First-principles data

CeCoIn5 (P4/mmm) was studied in DFT-r2SCAN, where its Ce 5d contribution to N(EF) in states per eV per Ce atom equals 0.33, its Ce 4f contribution to N(EF) in states per eV per Ce atom equals 0.85, its Co 3d contribution to N(EF) in states per eV per Co atom equals 0.77, its In 5s contribution to N(EF) in states per eV per In atom equals 0.045 and its In 5p contribution to N(EF) in states per eV per In atom equals 0.20.